First-principles data

r2SCAN predicts that C on Ge's site next to a vacancy of Ge in diamond-cubic Ge (Fd-3m) (at the measured lattice, charge -2, C3v symmetry) has an average C–Ge bond length (3 bonds of the defect C, 64-site supercell, single k-point) of 1.993 Å and a net spin magnetic moment of 2 μ_B. r2SCAN predicts that an In atom (bonded to 6 O; 2.68 Å from the defect) at interstitial H (charge +1; as a hydroxyl; nearest metals In at 2.5 Å, In at 2.6 Å, In at 2.7 Å, Ga at 2.7 Å and Zn at 3.0 Å) in amorphous indium gallium zinc oxide with an atomic ratio of In:Ga:Zn = 5:1:6 (remark: not checked against measurements; a learned potential made the glass; without the cell's charged background, about 0.2 eV higher per unit of positive charge; with the core hole its sign may differ) has an In 1s BE shift (initial state only) vs. mean In BE of the defect-free film of -0.23 eV and an In 1s binding energy shift without final-state effects, relative to the same atom in the absence of the defect of 0.02 eV. rev-vdW-DF2//r2SCAN+rVV10 gives the removal of one surface atom as InO(g) on initially unpassivated InP(110) with oxygen adsorbed to an areal density of 4.1 atoms/nm² (1.47 nm² supercell) (remark: not checked against measurements; a rebuilt layer, which a real surface needn't reach; an upper bound) an energy of removal at the most favourable site found, using surface ligands where any are needed of 5.45 eV. r2SCAN+rVV10 gives the reaction Si-Si + H2 → Si-H + H-Si of one molecule with one Si-Si bond in silicon-rich hydrogenated amorphous silicon nitride (SiN:H) with 13% H (modelled as Si52N56H16) (at one 2.37 Å bond picked as typical, with the attacked Si bonded to 1 H, 2 N and 1 Si, and the leaving Si to 2 N and 2 Si at angles of 105°, 115° and 124° to the bond, at the transition state) (remark: the glass is a bond-switching model; other bonds change too; the highest of 2 saddles; a higher saddle may lie on the way) a QTAIM charge of the attacked Si center of 2.44 e, a Bader charge of the leaving silicon of 1.60 e, an atoms-in-molecules (AIM) net charge of the molecule's attacking hydrogen of -0.01 e and a transferred-H Bader charge of -0.28 e. harmonic transition-state theory on rev-vdW-DF2 gives SiBr₃N(CH₃)₂(a) → N(CH₃)₂(a) + SiBr₃(a) at the Si-terminated Mo₅Si₃(110) surface (remark: this method missed its lab check on barriers; only an estimate, as no saddle converged; further bonds break past the saddle) a log10 of the forward rate coefficient in s⁻¹ at 200 °C of 13.0, a log10 of the forward rate coefficient in s⁻¹ at 300 °C of 13.1, a log10 of the forward rate coefficient in s⁻¹ at 400 °C of 12.9, a log10 of the reverse rate coefficient in s⁻¹ per surface site at 300 °C, for unit coverages of the reacting species of 0.4 and a reactive sticking coefficient at 300 °C (log10) of -0.2. r2SCAN+rVV10 predicts that an N atom (bonded to 2 H and C, and to Ir of the surface) of intact adsorbed tBuNH2 on uncovered (111) face of iridium (at a coverage of 0.98/nm²) has a r(N-H) of 1.02 Å, a r(N-C) of 1.51 Å, a bond length between adsorbate N and surface Ir of 2.17 Å and a height above the topmost non-hydrogen atom of the adsorbate-free surface of 2.3 Å. r2SCAN molecular dynamics predicts that the recoil ejection of HfF5 from the surface of rearranged form of amorphous HfO2 with F, then modified (added HF: 1.7 per nm²) (E_kick = 10.25 eV away from the surface along its normal, on HfF₅ as a whole incl. bridging ligands, single run, 1 Hf-O and 4 F-Hf anchoring bonds, Hf 1.84 Å below the topmost atom, 1.19 nm² cell, 0 K) (remark: may be off, as the trajectory didn't conserve energy well; a learned potential made the glass) has a rise in potential energy 221.8 fs into the simulation of 6.77 eV, a rise in potential energy 283.3 fs into the simulation of 7.25 eV and a rise in potential energy 355.3 fs into the simulation of 7.19 eV. HSE06 predicts that C on N's site with added H near the interface of Si3N4 on the polar faces of GaN (3.9 Å into the GaN from interface 1, the Ga face, (0001), of GaN against Si3N4) (remark: one site in one model; not checked against measurements) has a binding energy with respect to atomic H (positive = exothermic binding), q = 0 → 0 of 3.35 eV, a binding energy with respect to free atomic hydrogen (positive if favorable) for a Fermi level at the GaN valence band edge of 3.35 eV, an energy cost of removing the bound H as a free atom with E_F at mid-gap of GaN of 2.65 eV and a binding energy with respect to free atomic hydrogen for a Fermi level at the GaN conduction-band edge (positive means favourable) of 1.04 eV. r2SCAN on r2SCAN+rVV10 geometries predicts that an O atom (in C4H10GaO3; bonded to 2 O) of the adsorbed product of the step O-GaEt2* + O3 → O-GaEt(OOOEt)* (earlier: GaEt3 binds at O-H and loses Et as C2H6) on α-cristobalite SiO₂(101) surface with 4.9 single silanol groups per nm² (at a coverage of 0.61/nm²) (remark: the product may have lower forms; less sure, as electrons probably drifted into a level that the hole pulls down) has a net Bader charge of the core-ionized oxygen atom, core-hole charge included of 0.02 e and a core-hole-induced increase in the adsorbate's Bader electron count (overestimates CT) of 0.15. r2SCAN on r2SCAN+rVV10 geometries predicts that an N atom (in C12H30N4W; bonded to C and W, and to Ta of the surface; one of 2 alike) of reacted W(NtBu)2(NMe2)2 (split into C10H24N3W (on N and Ta) and C2H6N (on Ta)) on bare cubic TaN(100), distorted (coverage 0.65 per nm²) (remark: the thin slab distorts; the surface is metastable, as it has a lower form; other products may be lower) has a Q_Bader of N (ground state) of -1.31 e, a net Bader charge of the core-ionized nitrogen atom, core-hole charge included of -1.22 e and a core-hole-induced increase in the adsorbate's Bader electron count (overestimates CT) of 0.78. ωB97M-V/C-PCM//B3LYP-D4 gives the aqueous cleavage of the Si-H bond of SiF3-H by HF2⁻ with NH4⁺ (3 further explicit waters, etchant at 1 mol/L, its parts already together, associative path) (remark: this method missed its lab check; the change with temperature is unreliable; rough, as its top isn't a saddle) a per-bond log10 TST rate (rate in s⁻¹) for 1 M preassociated etchant at T = 80 °C of 6.2. optB88-vdW//rev-vdW-DF2 gives C₆H₆* dissociation to cyclo[CCHCHCHCHCH]* and H* over Rh(100) (remark: the same calculation in rev-vdW-DF2 missed its lab check) an activation barrier relative to the adsorbed reactant of 1.46 eV and a saddle-point energy with respect to the gaseous reactant of -1.30 eV. HSE06 predicts that diffusion of interstitial Ca in zincblende boron arsenide (path: the lowest for long-range travel, charge +2) (remark: not checked against measurements) has a migration barrier of 2.43 eV, a migration volume ΔV_m = ∂E_m/∂P of 2.9 Å³, a strain derivative of the migration barrier for biaxial strain in the (001) plane (tensile positive) of -41 meV/%, a minimum strain derivative of the migration barrier over orientations, uniaxial stress along [110] (tensile strain positive) of -120 meV/% and a max. dE_m/dε over orientations (uniaxial stress ∥ [110], tensile ε > 0) of 80 meV/%. r2SCAN+rVV10 gives a free-standing (100) film of 7 cation layers cut from rock salt (Fm-3m) MgO (3×3 cell, bare, doped with 1 Be for Mg per 79 Å² cell, dopants in the middle layers) (remark: not checked against measurements) an average bond-vector distortion on doping, cation layer 1 from the surface, two-face average of 0.01 Å, an average bond-vector distortion on doping, cation layer 2 from the surface, two-face average of 0.01 Å, an average bond-vector distortion on doping, cation layer 3 from the surface, two-face average of 0.04 Å and an average bond-vector distortion on doping, cation layer 4 from the surface, two-face average of 0.12 Å. r2SCAN predicts that indium nitride (InN) (P6₃mc) (wurtzite-type, sheared along [-12-10] on (10-10) with the remaining stresses relaxed to zero) has a ρv² of the slowest elastic wave under 21% shear strain of 11.7 GPa. HSE06 gives Ca on the Ga site adjacent to Sc on the Ga site (Ca_Ga–Sc_Ga) in gallium nitride (GaN) (charge +1, spin 1, about Cs symmetry, nucleus: Ga with 4 N at 1.91 to 1.99 Å, 1.99 Å from the atom with the most spin, mean of 2 alike) a ⁶⁹Ga quadrupole coupling constant of 26.1 MHz, a quadrupole asymmetry parameter of 0.59, a ∫(ρ↑ − ρ↓) dV over the atom's Voronoi cell of -0.005 electrons, a spin-up minus spin-down s occupation in the atom's PAW sphere of -0.005 electrons, a p contribution to the site's PAW-sphere spin magnetisation of -0.010 electrons and a d contribution to the site's PAW-sphere spin magnetisation of 0.008 electrons. r2SCAN + harmonic transition-state theory gives a regular O atom near the interface of SiO2 on Si0.75Ge0.25(001) strained to Si (0.3 Å into the Si0.75Ge0.25 from interface 1, total charge +1, reaction: H in a bond of the channel → H on the interface's O) (remark: one path at one site in one model; only H's modes are counted; no tunnelling; not checked against measurements) a factor by which the forward reaction is faster with hydrogen than with deuterium at 125 °C of 2.7, a factor by which the forward reaction is faster with hydrogen than with deuterium at 400 °C of 1.9, a H/D KIE for the reverse step at 125 °C of 5.6 and a H/D KIE for the reverse step at 400 °C of 2.8. rev-vdW-DF2//r2SCAN+rVV10 gives the reaction Co* + 2 HCl(g) + CO(g) → Co vacancy holding 2 H + CoCl2(CO)(g) at a top Co atom (originally bonded to 5 O) on bare CoO(100) (1.42 nm² cell) (remark: not checked against measurements; a structure isn't fully relaxed; another spin state is close in energy; its electronic state is in doubt) an overall reaction energy per atom removed of -1.74 eV. HSE06 ΔSCF on r2SCAN+rVV10 geometries predicts that a surface Si atom (bonded to 3 Si, and to N of the adsorbate; 1.4 Å below the adsorbate-free surface's top heavy atom) beside reacted Sn(NMe2)4 (split into C6H18FN3Sn (with F from the slab, with no bond to the surface) and C2H6N (on Si)) on F/Si(100)-(2×1) (1 ML, one F per dimer atom) (at a coverage of 0.85/nm²) (remark: its lab check passed, but had no case like this; other products may be lower) has a BE(Si 2p3/2) relative to E_vac of the surface prior to adsorption (single-line experimental calibration) of 106.16 eV and a Si 2p3/2 relative binding energy (substrate line set to zero) of 0.44 eV. RPBE on rescaled rev-vdW-DF2 geometries gives Pd in place of one Si atom 3.1 Å below the Si-terminated PtSi(011) surface (axes b < a < c) (remark: the same calculation in rev-vdW-DF2 missed its lab check on pure metals) an E_sub (Pd replacing Si, solid Pd and Si as references) of 0.93 eV and a solute segregation energy (zero at the corresponding site 5.1 Å deep, negative where this site is more stable) of 0.04 eV. r2SCAN gives interstitial Mo in amorphous Hf₂Si₂O₅N₂ (lowest-energy site per supercell, averaged over supercells) (remark: not checked against measurements; a learned potential made the glass) a (5+/4+) level relative to the valence band maximum of 0.16 eV, a (4+/3+) level relative to the valence band maximum of 0.56 eV, a (3+/2+) level relative to the valence band maximum of 1.50 eV and a (2+/0) level relative to the valence band maximum of 2.24 eV. r2SCAN ΔSCF on r2SCAN+rVV10 geometries predicts that a C atom (in C2H5Zn; bonded to 3 H and C, and to Cu of the surface) of reacted ZnEt2 (split into C2H5Zn (on Cu and O) and C2H5O (with O from the slab, with no bond to the surface)) on bare Cu₂O(111) surface (at a coverage of 0.81/nm²) (remark: its lab check passed, but had no case like this; another termination may be more stable; the surface is metastable, as it has a lower form; includes a rearrangement of the slab; other products may be lower) has a BE(C 1s) relative to E_vac of the surface prior to adsorption (single-line experimental calibration) of 290.24 eV. RPBE on r2SCAN geometries gives Os diffusing by the vacancy mechanism in molybdenum disilicide (MoSi₂) (I4/mmm) (replacing molybdenum, with a molybdenum-site vacancy as its partner) (remark: not checked against measurements; may not be converged with the cell's size) an impurity–vacancy binding energy (positive if attractive) of 0.26 eV. PBEsol gives perovskite-type BaTiO₃ incorporating 1 Ga on the Ti sublattice and 1 H in the interstices per 8 formula units (zero-stress geometry in P1, lowest-energy atomic arrangement found, axes chosen so that a_pc ≤ b_pc ≤ c_pc) (remark: the same calculation in r2SCAN+rVV10 missed its lab check; the cell is polar, so this may be a frozen ferroelectric's response) a soft-mode frequency (E ∥ a) of 74 cm⁻¹, a frequency of the soft mode polarized along b of 212 cm⁻¹, a c-axis soft-mode frequency of 145 cm⁻¹, a fractional soft-mode contribution to ε_ion along a of 0.66, a soft-mode share of the b-axis lattice permittivity of 0.20 and a relative weight of the soft mode in the phonon part of the permittivity (E ∥ c) of 0.10. HSE06 on r2SCAN geometries predicts that an O atom (bonded to 4 In; 3.55 Å from the defect) (the higher in coupling of 2 such) at interstitial H (charge -1; as H on metal; nearest metals In at 1.8 Å, Zn at 1.9 Å, In at 2.8 Å, Zn at 2.9 Å and In at 2.9 Å) in amorphous InZnO_x (In/Zn = 5/1) (remark: such values missed their lab check; a learned potential made the glass; usually not the lowest form at this charge) has a ¹⁷O quadrupolar coupling constant C_Q of 3.29 MHz. r2SCAN predicts that the N interstitial (Nᵢ) in ordered AlSb₀.₁₂₅As₀.₈₇₅ (F-43m) (chemically ordered alloy) (remark: the spin is unsure; a lower state may be missing) has a N_unpaired (q = +1) of 0.0, a N_unpaired (q = 0) of 1, a N_unpaired (q = -3) of 0.0 and a local magnetic moment on the N atom in charge state 0, within its PAW sphere of 0.04 μ_B. r2SCAN+rVV10//rev-vdW-DF2 gives the reaction Ru(Me-amd)2(CO)2* → Ru(Me-amd)2(CO)* + CO* on Ru(0001) precovered with 5.0 O per nm² (1.59 nm² cell, Me-amd: N,N'-dimethylacetamidinate) (remark: the same calculation in rev-vdW-DF2 missed its lab check on clean surfaces' barriers) an activation barrier relative to the adsorbed reactant of 0.51 eV and a saddle-point energy with respect to the gaseous reactant of -4.04 eV. HSE06 predicts that Ga on the Hf site adjacent to Ta on the Hf site (Ga_Hf–Ta_Hf) in ordered Hf₀.₅Zr₀.₅O₂ (Pc) (polar orthorhombic phase, Hf and Zr in alternate (001) planes, charge +1, spin 1/2, about C1 symmetry, nucleus: O with 1 Ga at 2.02 Å, 1 Zr at 2.35 Å and 1 Hf at 2.37 Å, with the most spin) (remark: a lower, rearranged state exists) has a p contribution to the site's PAW-sphere spin magnetisation of 0.661 electrons. DD-r2SCAN gives C on the O site adjacent to a missing O atom (C_O–v_O) in corundum (aluminum oxide) (net spin moment: 0 μB for charge +2, 1 μB for charge +1, metastable defect configuration for charge +1) (remark: it has rearranged away from the named sites) a (2+/+) level relative to the valence band maximum of 4.12 eV and a (2+/+) level's depth below the conduction band minimum of 6.03 eV. r2SCAN gives an O atom (bonded to 2 Ga; 3.06 Å from the defect) at interstitial H (charge -1; as H on metal; nearest metals Ga at 1.7 Å, Ga at 1.8 Å, Ga at 2.8 Å, Ga at 3.0 Å and Ga at 3.6 Å) in amorphous GaZnO_x (Ga/Zn = 5/1) (remark: not checked against measurements; a learned potential made the glass; usually not the lowest form at this charge; includes a lasting rearrangement of the glass; without the cell's charged background, about 0.2 eV higher per unit of positive charge; with the core hole its sign may differ) an O 1s BE shift (initial state only) vs. mean O BE of the defect-free film of -0.53 eV and an O 1s binding energy shift without final-state effects, relative to the same atom in the absence of the defect of 0.06 eV. r2SCAN-D4//rev-vdW-DF2 predicts that gaseous Ho(O2CtBu)3 in the saturated vapor over solid Ho(O2CtBu)3 (chain structure, space group P63/m, an ordered model of a disordered crystal) (remark: the same calculation in rev-vdW-DF2 missed its lab check on differences between like compounds; melting and decomposition are ignored; this method overstates metal-organics' vapor pressures, on average over tenfold; the volume may be wrong, to judge by measurements; a very soft mode may overstate the entropy and pressure) has a gas-phase mole fraction at the 1 Torr saturation temperature of 0.84. r2SCAN+rVV10//rev-vdW-DF2 gives the reaction Ni(CH2CHCH2)2(g) + 3 [Al(CH3)2Cl]2(g) + 5/2 H2(g) → NiAl(s) + 2 Al(CH2CHCH2)(CH3)2(g) + 3 Al(CH3)Cl2(g) + 5 CH4(g) (remark: this method missed its lab check, putting depositions too far uphill) a reaction energy (electronic) of -1.00 eV, a ΔG at 200 °C with each gas at 1 bar of -3.26 eV, a ΔG at 300 °C with each gas at 1 bar of -3.77 eV and a ΔG at 400 °C with each gas at 1 bar of -4.27 eV.